We ran HSE06 hybrid DFT on Sn_Se in orthorhombic germanium selenide and found that its minimum Sn–Ge interatomic distance in charge state +4 is 2.67 angstrom, its off-center displacement of Sn (charge state +4) is 1.90 angstrom, its minimum Sn–Ge interatomic distance in charge state +2 is 2.67 angstrom and its off-center displacement of Sn (charge state +2) is 0.90 angstrom. We ran DD-RSH-CAM on Sn_S in ordered GeSe0.75S0.25 (space group #2) (an ordered alloy) and found that its minimum Sn–Ge interatomic distance in charge state +4 is 2.70 angstrom, its off-center displacement of Sn (charge state +4) is 1.77 angstrom, its minimum Sn–Ge interatomic distance in charge state +2 is 2.69 angstrom, its off-center displacement of Sn (charge state +2) is 0.65 angstrom, its minimum Sn–Ge interatomic distance in charge state 0 is 2.70 angstrom and its off-center displacement of Sn (charge state 0) is 0.14 angstrom.